* gaseous SiMe(vinyl)⁺, doublet, cation of: methyl(vinyl)silicon: ωB97X-D3(BJ) ZPE 2.141 eV
* IrSi (iridium monosilicide) (space group Pnma), hop of a host Si atom into an adjacent Si vacancy, jump vector (-0.36, -0.5, -0.13) in fractional coordinates, jump length 2.71 Å: RPBE + a wind-force scattering model (remark: the same calculation in r2SCAN missed its lab check; the crystal distorts easily, so it may depend on the cell; may depend on the cell's size; its sign is often wrong in transition metals) K (= Z*w·ρ, j ∥ jump direction, negative along the electron flow) 321 μΩ cm
* NEt3 adsorbed on bare TiN(100), 0.86 intact molecules per nm²: r2SCAN+rVV10 min. d(N–Ti), adsorbate N to surface Ti 2.61 Å, maximum adsorption-induced C–N bond length change 0.023 Å, maximum adsorption-induced C–H bond length change -0.014 Å
* R3m-phase InGaZnO4 doped on the O site at H/(H + O) = 6.25 at.% (3.1×10²¹ H atoms/cm³), crystal with Ga and Zn in separate layers, periodic array of neutral dopants, site beside 1 Ga and 3 Zn, at the undoped r2SCAN lattice, no spin-orbit coupling: r²SCAN (remark: the same calculation in HSE06 missed its lab check) m*e,opt 0.835 m0, unscreened plasma frequency 2.25 eV
* aqueous oxidation of the Si-Si bond of SiF-Si under the dimer of a nine-atom cage cut from Si(100) and capped with H (a cluster model of silicon) by H2O2, multistep oxidation in 1 M etchant with 3 extra explicit solvent waters: r2SCAN-D4/SMD//B3LYP-D4 (remark: this method missed its lab check; the change with temperature is unreliable) common logarithm of the transition-state theory (TST) rate per bond per second in 1 molar etchant at 80 °C 2.8
* wurtzite ZnO with 25% Be on the cation sublattice, (0001) film, -2% biaxial strain, one Zn36Be12O48 SQS, single-domain: LDA (remark: the same calculation in r2SCAN+rVV10 missed its lab check; linear only in small strains) out-of-plane d33,f of a substrate-clamped film 2.78 pm/V
* bare Si(100), with buckled dimers (p(2×2)), O atom (bonded to C and Ti; one of 2 alike) of intact adsorbed Ti(OMe)4, coverage 0.85 per nm²: r2SCAN ΔSCF on r2SCAN+rVV10 geometries (remark: not checked against measurements; less sure, as electrons probably drifted into a level that the hole pulls down) core-level O 1s binding-energy shift (relative to O bonded to C and Ti in gaseous Ti(OMe)4) -0.14 eV, final-state (screening) part of the O 1s shift (relative to O bonded to C and Ti in gaseous Ti(OMe)4) -2.07 eV
* interstitial O at the coincidence interface of B20 CoSi(001) with Ti(0001), 1 solute per 1.15 nm², 6:15 surface unit cell match, twist angle 0°, Ti strain 3.4% and -0.5%: RPBE (remark: not checked against measurements; an idealized interface, with no sites tried inside the Ti; the partner has distorted; the interface was relaxed in a higher electronic state) energy of the solute at its most stable segregation site minus that at an interstitial site in bulk CoSi -5.70 eV
* gas-phase dissociative ionization e⁻ + RhCp(CO)(SMe2) → Rh(CO)(SMe2)⁺ + Cp + 2 e⁻: B2GP-PLYP-D3(BJ)//ωB97X-D3(BJ) (remark: not checked against measurements; a ground state's spin is unsure) 0 K thermochemical threshold energy 10.52 eV
* β-Ga2O3 (010), clean surface, reaction Ga* + GeCl4(g) → [1 Ge in Ga's place, with 1 Cl adsorbed]* + GaCl3(g) at a top Ga atom (originally bonded to 3 O), lateral cell area of 1.37 nm²: ωB97M-V//r2SCAN+rVV10 (remark: not checked against measurements; the surface is metastable, as it has a lower form) reaction energy ΔE of the surface conversion -1.57 eV
* theta-Al2O3 (space group C2/m), N on O's site next to a vacancy of O, in its lowest form at each charge: HSE06 (remark: its two charges lie on unlike sites or axes; not checked against measurements) (+1/-1) defect level above the top of the valence band 3.98 eV, pressure coefficient of the energy separation from the VBM up to the (+1/-1) level -5 meV/GPa, pressure coefficient of EC − ε(+1/-1) 51 meV/GPa
* the gas-phase dissociation GaMe3(C2H4) → GaMe2(C2H4) + CH3: PBE0-D3(BJ)//ωB97X-D3(BJ) (remark: not checked against measurements) bond dissociation energy at 0 K 2.52 eV
* the reaction H2O* → OH* + H* on Mo(110) precovered with 2.7 CH2CHCH2 per nm², 1.12 nm² cell: harmonic transition-state theory on optB88-vdW//rev-vdW-DF2 (remark: the same calculation in rev-vdW-DF2 missed its lab check on clean surfaces' barriers; any barrier to entering the layer is left out) log10 of the probability of reaction per impinging gas molecule at 300 °C, provided the layer does not block it -0.3
* gas-phase reaction Ta(NEt)(NEt2)3 → Ta(NEt)(NEt2)2 + NEt2: a collision-limit estimate on ωB97M-V//PBE0-D3(BJ) (remark: not checked against measurements) upper limit of log10 k∞ (k∞ in s⁻¹) at 200 °C -20.9, upper limit of log10 k∞ (k∞ in s⁻¹) at 300 °C -13.6, upper limit of log10 k∞ (k∞ in s⁻¹) at 400 °C -8.5
* gas-phase ion-pair formation e⁻ + tBuCl → CH3CCl(CH2)CH3⁺ (rearranged) + H⁻ + e⁻, parent molecule: tert-butyl chloride: ωB97M-V//ωB97X-D3(BJ) (remark: not checked against measurements) 0 K thermochemical threshold energy 10.45 eV
* hydroxyl-covered monoclinic HfO2(-111) with OH densities of 2.3 nm⁻² (terminal) and 2.3 nm⁻² (bridging), surface O atom (bonded to H and Hf, and to B of the adsorbate; 0.2 Å above the adsorbate-free surface's top heavy atom) beside reacted B2H6 (rearranged), at a coverage of 0.76/nm²: HSE06 ΔSCF on r2SCAN+rVV10 geometries (remark: its lab check passed, but had no case like this; other products may be lower) O 1s binding energy (referenced to the vacuum level of the adsorbate-free surface, calibrated to one measured line) 538.43 eV, ΔEB(O 1s) relative to the substrate line 3.24 eV